Calculated properties

Calculations on the band of the Mo-Cl stretch of Cl bonded to Mo (mixed with the motion of the slab's own bonds; one mode per cell) at the reacting site after the step Si-H* + MoO2Cl2 → Si-MoO2Cl* + HCl on Si(110):H with one H on every atop site (1.3 nm² cell) with rev-vdW-DF2 (remark: the product may have lower forms) yield a harmonic wavenumber of 434 cm-1.